Calculated properties

Crystal, Symmetry, System, Method, Remark, Result
Sc₃Co₄Hg, "R-3m, #166", -, MS1, doubtful: it includes the strain energy of another functional's geometry, formation energy -0.2 eV/atom
Si₄H₈N₂S₂, "C2/c, #15", -, r2SCAN+rVV10, -, volume 14 Å^3/atom
Ta₂Cr₂AlC₃, "P6₃/mmc, #194", +1% biaxial (0001) strain at constant perpendicular cell length, r²SCAN, -, net magnetization 0.4 μB per atom
PbAsSe, "Pnna, #52", -, LDA, -, average DOS within approximately ±0.4 eV of the Fermi level 0.413 states/eV per atom